DFT results

Compound; Space group; Method; Total magnetic moment per atom [Bohr magnetons per atom]
Pt5Ni3; Cmm2; WC; 0.49